Simulation summary

compound  space group  system  functional  remark  result
phosphosilicate glass (PSG) with P:Si = 1:8 (Si32P4O74 model)  -  reaction P=O + NH3 → P(NH2)-OH of one molecule with one P=O bond, at one 1.45 Å bond picked as typical, with the attacked P bonded to 4 O, and the double bond's O to 1 P  PBE0-D3(BJ) on r2SCAN+rVV10 geometries  the same calculation in r2SCAN+rVV10 missed its lab check on reaction energies; the glass is a bond-switching model; other bonds change too  reaction energy ΔE referenced to the isolated molecule and the bare glass, negative if favorable 0.53 eV
Si3N4(0001) (β phase, NH2: 6.0 nm⁻², NH: 6.0 nm⁻²)  -  Hf atom (in H4HfN2; bonded to 2 N, and to 4 N of the surface) of the adsorbed product of the step N-H* + N-Hf(NH2)3* → (N)2Hf(NH2)2* + NH3 (earlier: HfCl4 binds at N-H and loses Cl as HCl, then NH3 replaces the grafted group's Cl with NH2, releasing HCl (three times)), 0.67 nm⁻² coverage  HSE06 ΔSCF on r2SCAN+rVV10 geometries  its lab check passed, but had no case like this; its calibration, in a metal, may not carry over; the product may have lower forms; less sure for a transition metal in a compound  BE(Hf 4f7/2) relative to E_vac of the surface prior to adsorption (single-line experimental calibration) 19.35 eV
Ru(C2H4)F4* on Al-terminated RuAl(100)  -  -  rev-vdW-DF2  this method missed its lab check  formation energy relative to Ru(s), CH4(g), HF(g) and H2(g) -3.16 eV
aqueous scission of the silicon–oxygen bond in Si(OH)3-OSiF3 (a molecular model for SiO2) by HF in the presence of H3O⁺  -  associative mechanism, 3 additional explicit waters, preformed etchant complex at 1 mol/L  LC-ωPBE-D3(BJ)/SMD//B3LYP-D4  this method missed its lab check  overall free-energy barrier ΔG‡ (25 °C, largest climb from the reactants or any earlier minimum) 51.7 kJ mol⁻¹; base-10 logarithm of the per-bond Eyring rate in s⁻¹ at 25 °C and a pre-associated etchant concentration of 1 mol L⁻¹ 3.7
ZrCp(NMe2)3 adsorbed on hydroxylated monoclinic HfO2(-111), with 2.3 terminal OH and 2.3 bridging OH per nm²  -  coverage 0.76 per nm², intact  r2SCAN+rVV10  -  deformation energy of the surface 0.53 eV; ΔE_def of the adsorbate 1.01 eV; adsorbate-surface interaction energy relative to the deformed fragments -3.11 eV; nonlocal correlation contribution to the adsorption energy (dispersion) -0.92 eV
bare W(110)  -  bis(ethylbenzene)molybdenum adsorbed on a full inhibitor layer of butanethiol (bound by BuSH → C4H9* + S* + ½ H2; 2.7 per nm²), less one molecule per cell,, 1.48 nm² cell, gas at 10 Pa  transition-state theory on rev-vdW-DF2//r2SCAN+rVV10  not checked against measurements; a structure isn't fully relaxed; with estimated vibrations  log10 θeq of the intact molecule at 250 °C, neglecting reactions -5.2
a-InGaZnO (In:Ga:Zn = 2:1:1)  -  In atom (with a share of the trapped electrons; neighbours O at 2.10, 2.17, 2.24 and 2.35 Å; nearest metal In at 2.91 Å; 3.29 Å from the defect) at interstitial H (charge -1; as a hydroxyl; nearest metals Zn at 2.4 Å, Ga at 2.9 Å, In at 2.9 Å, In at 2.9 Å and In at 3.0 Å)  DFT (r2SCAN)  a learned potential made the glass; it may ionize in a larger cell; metals trap two of the electrons, and in HSE06 such forms are almost never as stable as charge +1  additional s electron count in the atom's sphere compared with its defect-free value 0.08
Lu2Pd2Pb  P4/mbm, #127  r²SCAN geometry  hybrid DFT (HSE06)  -  average Fermi velocity 7.58 ×10⁵ m/s
CH2 on (110)-oriented tetragonal MoSi2 with a mixed Mo/Si terminating layer  -  -  r2SCAN+rVV10//rev-vdW-DF2  the same calculation in rev-vdW-DF2 missed its lab check  formation energy relative to CH4(g) and H2(g) 0.59 eV
aqueous-phase reaction of OH⁻ with SiF3-Si(SiH3)3 (Si cluster model) that breaks the Si-Si bond  -  1 M etchant, 3 more waters treated explicitly, associative channel  PBE0-D3(BJ)/SMD//B3LYP-D4  this method missed its lab check  product-complex free energy at 25 °C, referenced to the free reactants -141.2 kJ mol⁻¹
an O vacancy with added 2 H near the interface of amorphous HfO2 on amorphous In2O3  -  6.5 Å into the amorphous In2O3 from interface 1  HISS  one site in one model; shallow levels aren't counted; the passivant doesn't stay bonded at the defect; a nearby site is lower; a lower state of another sort isn't counted; includes a wider rearrangement of the stack  Fermi-level-independent charge state in the band gap of amorphous In2O3 4 e
amorphous InGaZnO4  -  Zn atom (bonded to 5 O; to 4 O without the defect; 3.49 Å from the defect) at interstitial H (charge +1; as a hydroxyl; nearest metals Zn at 2.5 Å, Zn at 2.5 Å, In at 2.6 Å, Zn at 2.7 Å and Ga at 3.1 Å)  HSE06 on r2SCAN geometries  such values missed their lab check; a learned potential made the glass; includes a lasting rearrangement of the glass  C_Q (e²qQ/h) of ⁶⁷Zn 23.2 MHz
oxygen interstitial defect in a-In-Ga-O, In/Ga = 1/2  -  where the defect of charge 0 is a peroxide species, first O coordinated to Ga at 1.93 Å and In at 2.58 Å, second to In at 2.09 and 2.22 Å, EF at the bottom of the conduction band, with respect to 1/2 O2  DD-PBE0  a learned potential made the glass; not checked against measurements, and a related check on crystals missed; one site in one model  energy required to form the defect in charge state 0 0.77 eV; energy required to form the defect in charge state -2 -2.15 eV
vapor-phase ligand metathesis of WOCl4 with BH3 giving WH(O)Cl3 and BH2Cl  -  -  PBE0-D3(BJ)//ωB97X-D3(BJ)  not checked against measurements  enthalpy of reaction at 298 K -24.5 kJ mol⁻¹
WOCl2 on tetragonal WSi2(112) with Si termination  -  -  r2SCAN+rVV10//rev-vdW-DF2  the same calculation in rev-vdW-DF2 missed its lab check on binding energies; may be bound too weakly, as this method favours another spin; some starts fell apart, so it may be short-lived  ΔG_ads (harmonic approximation, 200 °C, 10 Pa) -2.89 eV; ΔG_ads (harmonic approximation, 300 °C, 10 Pa) -2.59 eV; ΔG_ads (harmonic approximation, 400 °C, 10 Pa) -2.29 eV
monoclinic HfO2(010) between TiN(001) electrodes  -  Hf atom (bonded to 5 O at 1.95 to 2.41 Å and 1 N at 2.19 Å; 3.2 Å from the defect's centre; 2.3 Å into the monoclinic HfO2(010) from the electrode's outer plane) at an O vacancy (4.2 Å into the monoclinic HfO2(010) from the electrode's outer plane) in a stack  PBEsol ΔSCF on r2SCAN geometries  atoms' shifts narrowly missed their lab check; one small model of the interface; the stack has a lower, rebuilt form; atoms move off their sites; a final state screened by an electron from the metal, up to 1 eV under the poorly screened one; the oxide's binding energies are probably too high  Hf 4f BE shift vs. HfF4(g) (solid from EF, gas from E_vac) -8.75 eV
cubic In2O3  -  iron-on-indium substitution, charge 0, spin 5/2, on the In site with 6 O at a mean 2.19 Å, about C2 symmetry, nucleus: In with 6 O at 2.13 to 2.24 Å, 3.83 Å from the atom with the most spin, mean of 2 alike  r2SCAN on HSE06 geometries  -  N↑ − N↓ in the atom's Voronoi cell 0.004 electrons
the reaction Al(CH3CH(CH2)CH3)Cl* → AlCl* + CH3CH(CH2)CH3* on Al-terminated Al3Ti(110)  -  -  rev-vdW-DF2  this method puts whole depositions too far uphill  reaction energy relative to isolated adsorbed species, without coadsorbate interactions 0.49 eV
wurtzite AlN with La on 16.7% of the cation sites  -  stress-free, one quasi-random Al40La8N48 cell, uniform polarization reversal through the layered hexagonal structure  DFT (LDA)  the same calculation in r2SCAN+rVV10 missed its lab check; real films switch at far lower fields  forward intrinsic coercive field (maximum-slope estimate from the switching path) 35.6 MV/cm; backward intrinsic coercive field (maximum-slope estimate from the switching path) 32.4 MV/cm
V_O near the a-SiO2/a-InGaZnO4 interface  -  1.3 Å from interface 1 on the amorphous InGaZnO4 side  HISS  one site in one model; a metastable level in HSE06; the glass itself may hold the carrier; the same calculation in HSE06 missed its lab check  +1/0 trap level above the valence band edge of amorphous InGaZnO4 2.67 eV
aqueous cleavage of the Si-O bond of Si(C3H7)(OH)2-OSiH3 (a cluster model of a low-k film or a silane's monolayer) by HF with H3O⁺  -  associative mechanism, 3 additional explicit waters, preformed etchant complex at 1 mol/L  ωB97M-V/SMD//B3LYP-D4  this method missed its lab check  electronic energy of the pre-reaction complex with respect to the separated reactants -45.3 kJ mol⁻¹; electronic energy change from the isolated reactants to the first TS (silicon–fluorine bond formation and 3 hydrogen transfers) 1.4 kJ mol⁻¹; ΔEel (separated reactants → INT1 adduct) -53.0 kJ mol⁻¹; electronic energy of the second saddle point (2 H transferred) relative to the separated-reactant asymptote -14.0 kJ mol⁻¹; electronic energy ΔE of intermediate 2 (adduct) referenced to the free reactants -33.7 kJ mol⁻¹; electronic energy of TS3 (Si-O bond cleavage) relative to the separated reactants -32.2 kJ mol⁻¹
Ni(CH2CHCH2)Cp adsorbed on Al/Ni-terminated NiAl(110) precovered with 2.1 CH2CHCH2 per nm²  -  surface cell area 0.94 nm²  r2SCAN+rVV10//rev-vdW-DF2  the same calculation in rev-vdW-DF2 missed its lab check on clean surfaces  formation energy (against Ni(CH2CHCH2)Cp(g)) -0.78 eV; change in adsorption energy relative to the clean surface (positive = weaker binding) -0.11 eV
polar-oriented GaN with Si3N4 overlayers  -  Si atom (bonded to 3 N at 1.73 to 2.10 Å and 1 Ga at 2.52 Å; 2.5 Å from the defect's centre; 1.7 Å into the amorphous Si3N4 from the interface at the Ga face (0001) of GaN) at a Ga dangling bond (backed by three N) (charge -1; 0.5 Å into the GaN from the interface at the Ga face (0001) of GaN) in a stack  r2SCAN ΔSCF on HSE06 geometries  atoms' shifts narrowly missed their lab check; one small model of the interface; the defect has rebonded away from its first site; the frozen core made Si's shifts 12% too large in test molecules  change in the same atom's Si 2p binding energy on introducing the defect -1.46 eV
Cl⁻ + Ti(OH)3⁺ ion-pair channel of gas-phase TiCl(OH)3 under electron impact  -  -  PBE0-D3(BJ)//ωB97X-D3(BJ)  not checked against measurements  thermodynamic threshold (T = 0 K) 8.01 eV